We ran vdW-DF2 on Zr4O (space group R-3) and found that its density of states within about 0.4 eV of the Fermi level is 0.783 states/eV per atom.

We ran DFT-PBEsol on CdSnGePAs (space group P1) and found that its density of states within about 0.4 eV of the Fermi level is 0.130 states/eV per atom.